Computed values

Calculations on Mn at the Σ5 (310)[001] symmetric tilt grain boundary in fcc Rh (substituting on the most compressed Rh site, one solute atom per 0.91 nm²) with r²SCAN (remark: this method missed its lab check) yield a segregation energy from a substitutional site in bulk Rh (negative if bound) of -0.06 eV.